Calculated properties

PtPdIr2O8 (Immm) was studied in HSE06, where its volume equals 10.5 Å³/atom. Within PET-OMat-S (machine-learned potential), AuAl$_{4}$Si (P4/mmm) is found to have a bulk modulus of 90 GPa. Cu2In2SO3 (Cm) was studied in PBEsol (remark: doubtful: the cells may differ in a second way, such as a distortion that only some of them made, so their differences needn't come from the stated change), where its calculated band gap equals 0.18 eV. IrCuZn$_{4}$ (P4/mmm) was studied in PBEsol, where its phonon-limited resistivity at 300 K equals 18.1 μΩ cm.